Computed values

SrMg₄Ir₂ (space group P4₂/mnm, No. 136)
functional: r2SCAN
density of states at the Fermi level: 0.37 per eV per atom

Zn2GeF8 (space group C2/m)
functional: r2SCAN
band-gap shift per unit pressure: 23.0 meV/GPa
calculated volumetric deformation potential of the energy gap: -1.83 eV
calculated a_V (lowest direct gap): -1.82 eV
inverse volume compressibility: 79.4 GPa

KMgCl₂F (space group P4/mmm, No. 123)
functional: HSE06
calculated band-gap energy: 6.75 eV

C26H18N6PtS4 (space group P-1)
functional: r2SCAN+rVV10
energy above the convex hull: 276 meV/atom
E_coh per atom: 5.19 eV/atom
calculated density: 1.96 g/cc
ΔH_f (incl. SOC): 0.081 eV/atom

FeRh₂Ir (space group Cm, No. 8)
functional: r2SCAN
ρλ figure of merit along the worst transport axis: 21.9 ×10⁻¹⁶ Ω m²

EuUO₃ (space group Pnma, No. 62)
functional: r2SCAN+U
europium 5d occupation number per atom: 0.8
normalized first moment of the occupied Eu 5d projected density of states about the VBM: -5.27 eV
europium 4f occupation number per atom: 6.9
normalized first moment of the occupied Eu 4f projected density of states about the VBM: -0.11 eV
uranium 6d occupation number per atom: 1.4
normalized first moment of the occupied U 6d projected density of states about the VBM: -5.91 eV

ScTaCoRu (space group P4mm, No. 99)
functional: r2SCAN
remark: metallic, and in good metals electrons carry most of the heat
K/μ: 1.87
speed of longitudinal sound waves: 5.27 km s⁻¹
transverse wave speed c_T: 2.94 km s⁻¹
Debye-averaged speed of sound: 3.28 km s⁻¹
T_D: 390 K
amorphous limit of the lattice thermal conductivity: 0.99 W/(m K)

Mn₃Pd₄Sn (space group I4/mmm, No. 139)
functional: r2SCAN
R at λ = 450 nm: 54 %
R at λ = 550 nm: 55 %
R at λ = 633 nm: 55 %
R at λ = 650 nm: 56 %

NaTlCa₂F₈ (space group Pmmm, No. 47)
functional: r2SCAN
Tl–F nearest-neighbor distance: 2.21 Å
Ca–F nearest-neighbor distance: 2.23 Å
Na–F nearest-neighbor distance: 2.39 Å

LaPdAl₅ (space group P4/mmm, No. 123)
functional: r2SCAN
magnitude of C_Q(Pd): 28.4 MHz
max. NQR freq. (Pd): 8.53 MHz

Na₂CaPbCl₈ (space group P2/m, No. 10)
functional: r2SCAN+rVV10
formation enthalpy: -1.75 eV/atom

NaPuCl4 (space group P4/mmm)
functional: r2SCAN+U
magnetization M: 0.83 Bohr magnetons per atom